Calculated properties

Task: estimate the HSE06 ΔSCF result for an O atom (bonded to 2 Si at 1.64 to 1.65 Å with an angle of 127°; 2.8 Å from the defect's centre; 1.9 Å into the amorphous SiO2 from the interface) at a Si dangling bond (backed by three Si) with added OH (charge 0; 0.1 Å into the Si from the interface) in a stack of SiO2/Si(001) structure after nitridation (remark: atoms' shifts narrowly missed their lab check; one small model of the interface).
Answer: oxygen 1s binding energy minus its average over the interior of the amorphous SiO2 lacking the defect 0.15 eV